Sc₃Pd₂Al₃Si [P-62m]
functional: HSE06
B_0: 109 GPa

HgBe4SSe4 [R3m]
functional: PBEsol
volume per atom: 18.3 A^3/atom

C₃Si₇ [I-4m2]
functional: r²SCAN
remark: without LO-TO splitting
highest phonon wavenumber at q = 0 (without LO–TO splitting): 792 cm-1

Co₃GeAl₂ [P4/mmm]
functional: MACE-MPA-0 (machine-learned potential)
Hill-averaged shear modulus G_H: 91.45 GPa
Hill Young's modulus E_H: 237.1 GPa
elastic constant C11: 279.0 GPa
elastic constant C12: 158.1 GPa
elastic constant C13: 145.3 GPa
elastic constant C33: 288.8 GPa

TaZnGaSi [I-4m2]
functional: HSE06
elastic-constant Debye temperature T_D: 412.9 K

Hg₄SSeTe₂ [P3m1]
functional: PBEsol
min. optical phonon freq. at Γ (imag. as negative): 16.42 cm-1

NaLiO [Cmmm]
functional: r²SCAN
volume per atom: 12.5 A^3/atom

TiRhZn [P4mm]
functional: PET-OMat-S (machine-learned potential)
min. optical phonon freq. at Γ (imag. as negative): 89.90 cm-1

Li₂Ba₂ZrS₅ [C2/m], (001)-plane biaxial strain: +1%
functional: PBEsol
min. optical phonon freq. at Γ (imag. as negative): 29.52 cm-1

In2BiSe [R-3m]
functional: r²SCAN
N(E) within ~0.2 eV of E_F: 0.371 states/eV per atom
⟨v_F⟩: 9.063 10⁵ m/s

Rb₂ZrClI₃Br₂ [Cm], +3% strain applied along the [001] axis
functional: r²SCAN
remark: without LO-TO splitting
highest phonon wavenumber at q = 0 (without LO–TO splitting): 295 cm-1

Ru3Rh2Ag [P3m1]
functional: r²SCAN
electrical resistivity at 300 K: 17.4 μΩ·cm

Cd₃HgSeTe₃ [R3m]
functional: r²SCAN
directionally averaged hole effective mass (harmonic mean): 0.131 m_e

Pb₂GeSiO₈ [C2/m]
functional: SevenNet-0+D3(BJ) (machine-learned potential)
remark: without LO-TO splitting
highest phonon wavenumber at q = 0 (without LO–TO splitting): 775 cm-1

Nb₅Cr [Cmmm], P = 5 GPa
functional: r²SCAN
min. optical phonon freq. at Γ (imag. as negative): 128.3 cm-1

TiNiSb [P63mc]
functional: PBEsol
N(E) within ~0.2 eV of E_F: 0.775 states/eV per atom
Hill-averaged shear modulus G_H: 57.41 GPa
Hill Young's modulus E_H: 148.8 GPa
elastic constant C11: 243.5 GPa
elastic constant C12: 120.8 GPa
elastic constant C13: 80.73 GPa